Crystal, Space group, Method, Remark, Energy of mixing from PtB and RhB in the I4/mmm structure [meV/atom]
PtRhB2, F222, HISS+SOC, doubtful: the cell and its end members may not have kept one structure, 18.54